Computed values

1. an adlayer of C6H6 on Ru(10-11), 1.59 nm² cell: rev-vdW-DF2 (remark: not checked against measurements; a forced packing, past saturation) mean adsorption energy (per adsorbate, negative for favorable adsorption) at a surface density of 3.2 nm⁻² -1.61 eV
2. an adlayer of C6H6 on Si-terminated C54-TiSi2(111), 1.36 nm² cell: rev-vdW-DF2 (remark: not checked against measurements) mean adsorption energy (per adsorbate, negative for favorable adsorption) at a surface density of 0.7 nm⁻² -0.47 eV, mean adsorption energy (per adsorbate, negative for favorable adsorption) at a surface density of 1.5 nm⁻² -0.49 eV, mean adsorption energy (per adsorbate, negative for favorable adsorption) at a surface density of 2.2 nm⁻² -0.50 eV, mean adsorption energy (per adsorbate, negative for favorable adsorption) at a surface density of 2.9 nm⁻² -0.52 eV